Calculated properties

Task: estimate the r²SCAN result for the (110) surface of BeSiSb2 (space group I-42d) (12.3 Å film).
Answer: VBM depth below vacuum 4.90 eV

Q: What does HSE06 give for Hf2Pt2Se3Te5 (space group Cm) (remark: doubtful: it includes the strain energy of another functional's geometry)?
A: The enthalpy of formation is -0.79 eV atom⁻¹.

Q: What does PBEsol give for a neutral native Sr interstitial in Sr3ScIn12 (space group P4/mmm) (32 atoms/cell)?
A: The DOS near E_F (about ±0.4 eV) is 0.508 states/eV per atom.

Q: What does r2SCAN+D3(BJ) give for a 2D slab of HfSnS2Te2 (space group P2/m) (1-layer slab)?
A: The cleavage energy E_cl is 0.31 J m⁻².

Task: estimate the r²SCAN result for Ru at the Fe position in TaVFe4 (space group F-43m) (sublattice concentration 1/16).
Answer: DOS near E_F (about ±0.4 eV) 0.764 states/eV per atom, spin polarization near the Fermi level 36.45 %, total spin magnetic moment of the cell 37.5 Bohr magnetons and largest on-site spin moment 2.461 Bohr magnetons

Q: What does r²SCAN give for strontium zinc tantalate (space group P-3m1)?
A: The enthalpy of formation is -3.13 eV atom⁻¹.

Q: What does SevenNet-0 (machine-learned potential) give for a (10-10)-oriented HfMn2 surface (space group P6_3/mmc) (12.6 Å slab)?
A: The γ_surf is 2.05 J m⁻².

Task: estimate the SCAN result for a neutral C interstitial in Sc2HfN3 (space group P-3m1) (24-atom cell).
Answer: DOS near E_F (about ±0.4 eV) 0.178 states/eV per atom